First-principles data

Crystal  System  Method  Remark  Result
amorphous Ga2O3  Ga atom (bonded to 4 O; to 5 O without the defect; 3.95 Å from the defect) at an O vacancy (charge 0; the missing O was bonded to 3 Ga; nearest metals Ga at 1.7 Å, Ga at 1.9 Å, Ga at 3.1 Å, Ga at 3.2 Å and Ga at 3.7 Å)  r²SCAN  such values missed their lab check; a learned potential made the glass; includes a lasting rearrangement of the glass  ⁷¹Ga quadrupole coupling C_Q (eQV_zz/h) -22.3 MHz; electric field gradient asymmetry parameter 0.36
amorphous indium gallium zinc oxide with an atomic ratio of In:Ga:Zn = 5:1:6  Ga atom (bonded to 4 O at 1.82 to 1.88 Å), defect-free, melt-quenched sample 4  r²SCAN  such values missed their lab check; a learned potential made the glass  ⁷¹Ga quadrupole coupling C_Q (eQV_zz/h) 25.6 MHz; electric field gradient asymmetry parameter 0.08
amorphous In-Ga-O with In:Ga = 1:5  Ga atom (bonded to 4 O; 2.46 Å from the defect) at interstitial H (charge +1; as a hydroxyl; nearest metals Ga at 2.5 Å, Ga at 2.5 Å, Ga at 2.7 Å, Ga at 2.8 Å and Ga at 3.1 Å)  r²SCAN  such values missed their lab check; a learned potential made the glass  ⁷¹Ga quadrupole coupling C_Q (eQV_zz/h) -16.7 MHz; electric field gradient asymmetry parameter 0.86
amorphous indium gallium zinc oxide with an atomic ratio of In:Ga:Zn = 3:1:1  Ga atom (bonded to 4 O; 2.35 Å from the defect) at an O vacancy holding two H (charge +2; as one H on metal and a hydroxyl; the missing O was bonded to 3 In and 1 Ga; nearest metals Ga at 1.7 Å, In at 2.3 Å, In at 2.6 Å, In at 2.9 Å and In at 3.3 Å)  r²SCAN  such values missed their lab check; a learned potential made the glass  ⁷¹Ga quadrupole coupling C_Q (eQV_zz/h) 19.4 MHz; electric field gradient asymmetry parameter 0.39
amorphous indium gallium zinc oxide with an atomic ratio of In:Ga:Zn = 2:2:1  Ga atom (bonded to 4 O at 1.84 to 1.87 Å) (the higher in coupling of 2 such), defect-free, melt-quenched sample 8  LAK on r2SCAN geometries  such values missed their lab check; a learned potential made the glass; the sign means little, as η is near 1  ⁷¹Ga quadrupole coupling C_Q (eQV_zz/h) 12.1 MHz
low-density non-crystalline InGaZnO$_{4}$ (mass density 4.75 g/cm³)  Ga atom (bonded to 4 O; 3.16 Å from the defect) at interstitial H (charge +1; as a hydroxyl; nearest metals Zn at 2.4 Å, In at 2.5 Å, Zn at 2.8 Å, Zn at 2.9 Å and Ga at 3.2 Å)  r²SCAN  such values missed their lab check; a learned potential made the glass; includes a lasting rearrangement of the glass  ⁷¹Ga quadrupole coupling C_Q (eQV_zz/h) 21.2 MHz; electric field gradient asymmetry parameter 0.20
amorphous In-Ga-Zn oxide (In:Ga:Zn = 1:4:1)  Ga atom (bonded to 5 O; to 4 O without the defect; 3.70 Å from the defect) at an O vacancy (charge +2; the missing O was bonded to 1 In and 2 Ga; nearest metals Ga at 1.7 Å, Ga at 2.1 Å, In at 2.8 Å, Zn at 3.0 Å and Ga at 3.4 Å)  HSE06 on r2SCAN geometries  such values missed their lab check; a learned potential made the glass  ⁷¹Ga quadrupole coupling C_Q (eQV_zz/h) -9.1 MHz
amorphous indium gallium zinc oxide with an atomic ratio of In:Ga:Zn = 2:1:2  Ga atom (bonded to 4 O at 1.83 to 1.92 Å), defect-free, melt-quenched sample 3  r2SCAN with semicore states  such values missed their lab check; a learned potential made the glass; the sign means little, as η is near 1  ⁷¹Ga quadrupole coupling C_Q (eQV_zz/h) -17.0 MHz
amorphous Ga-Zn-O with Ga:Zn = 5:1  Ga atom (neighbours O at 1.87, 1.87, 1.94 and 1.95 Å; H at 1.68 Å; nearest metal Ga at 2.83 Å; 1.68 Å from the defect) at an O vacancy holding two H (charge 0; as two H on metals; the missing O was bonded to 2 Ga and 2 Zn; nearest metals Zn at 1.8 Å, Ga at 2.0 Å, Ga at 2.1 Å, Zn at 2.3 Å and Ga at 3.3 Å)  r²SCAN  such values missed their lab check; a learned potential made the glass  ⁷¹Ga quadrupole coupling C_Q (eQV_zz/h) 14.3 MHz; electric field gradient asymmetry parameter 0.45
amorphous indium gallium zinc oxide with an atomic ratio of In:Ga:Zn = 1:3:2  Ga atom (bonded to 4 O; 3.27 Å from the defect) at an O vacancy holding one H (charge +1; as H on metal; the missing O was bonded to 2 Ga and 1 Zn; nearest metals Ga at 2.0 Å, Ga at 2.0 Å, Zn at 2.9 Å, Ga at 3.2 Å and Ga at 3.3 Å)  LAK on r2SCAN geometries  such values missed their lab check; a learned potential made the glass; the sign means little, as η is near 1  ⁷¹Ga quadrupole coupling C_Q (eQV_zz/h) -7.3 MHz
amorphous In-Ga-Zn oxide (In:Ga:Zn = 2:1:1)  Ga atom (bonded to 5 O; 3.89 Å from the defect) at an O vacancy (charge +2; the missing O was bonded to 4 In; nearest metals In at 2.1 Å, In at 2.2 Å, In at 2.6 Å, In at 2.9 Å and In at 3.5 Å)  r²SCAN  such values missed their lab check; a learned potential made the glass  ⁷¹Ga quadrupole coupling C_Q (eQV_zz/h) 3.0 MHz; electric field gradient asymmetry parameter 0.60
amorphous Ga-Zn-O with Ga:Zn = 1:1  Ga atom (bonded to 5 O; 3.44 Å from the defect) at an O vacancy holding one H (charge -1; as H on metal; the missing O was bonded to 3 Ga; nearest metals Ga at 1.8 Å, Ga at 1.9 Å, Ga at 2.3 Å, Zn at 3.1 Å and Zn at 3.2 Å)  HSE06 on r2SCAN geometries  such values missed their lab check; a learned potential made the glass; metals trap two of the electrons, and in HSE06 such forms are almost never as stable as charge +1  ⁷¹Ga quadrupole coupling C_Q (eQV_zz/h) 15.5 MHz
amorphous indium gallium zinc oxide with an atomic ratio of In:Ga:Zn = 2:1:3  Ga atom (bonded to 5 O at 1.87 to 2.08 Å), defect-free, melt-quenched sample 1  r2SCAN with semicore states  such values missed their lab check; a learned potential made the glass  ⁷¹Ga quadrupole coupling C_Q (eQV_zz/h) -11.4 MHz
amorphous indium gallium zinc oxide with an atomic ratio of In:Ga:Zn = 4:2:3  Ga atom (bonded to 4 O at 1.83 to 1.91 Å), defect-free, melt-quenched sample 5  LAK on r2SCAN geometries  such values missed their lab check; a learned potential made the glass  ⁷¹Ga quadrupole coupling C_Q (eQV_zz/h) -13.5 MHz
amorphous indium gallium zinc oxide with an atomic ratio of In:Ga:Zn = 2:3:1  Ga atom (bonded to 5 O; 3.55 Å from the defect) at an O vacancy holding one H (charge +1; as H on metal; the missing O was bonded to 1 In and 2 Ga; nearest metals Ga at 1.7 Å, In at 2.0 Å, Ga at 2.8 Å, Ga at 2.9 Å and Ga at 3.3 Å)  r²SCAN  such values missed their lab check; a learned potential made the glass  ⁷¹Ga quadrupole coupling C_Q (eQV_zz/h) -11.7 MHz; electric field gradient asymmetry parameter 0.63
amorphous indium gallium zinc oxide with an atomic ratio of In:Ga:Zn = 1:3:6  Ga atom (bonded to 4 O; 3.25 Å from the defect) at an O vacancy holding one H (charge -1; as H on metal; the missing O was bonded to 1 In, 1 Ga and 1 Zn; nearest metals Ga at 2.1 Å, Zn at 2.3 Å, Zn at 3.1 Å, In at 3.4 Å and Zn at 3.5 Å)  LAK on r2SCAN geometries  such values missed their lab check; a learned potential made the glass; it may ionize in a larger cell; metals trap two of the electrons, and in HSE06 such forms are almost never as stable as charge +1  ⁷¹Ga quadrupole coupling C_Q (eQV_zz/h) -11.4 MHz
amorphous Ga-Zn-O with Ga:Zn = 1:2  Ga atom (bonded to 4 O at 1.80 to 1.91 Å), defect-free, melt-quenched sample 1  HSE06 on r2SCAN geometries  such values missed their lab check; a learned potential made the glass  ⁷¹Ga quadrupole coupling C_Q (eQV_zz/h) 18.6 MHz
amorphous In-Ga-O with In:Ga = 2:1  Ga atom (bonded to 6 O; 3.69 Å from the defect) at interstitial H (charge +1; as a hydroxyl; nearest metals Ga at 2.5 Å, Ga at 2.6 Å, Ga at 2.6 Å, In at 2.8 Å and In at 2.9 Å)  r²SCAN  such values missed their lab check; a learned potential made the glass  ⁷¹Ga quadrupole coupling C_Q (eQV_zz/h) 23.9 MHz; electric field gradient asymmetry parameter 0.54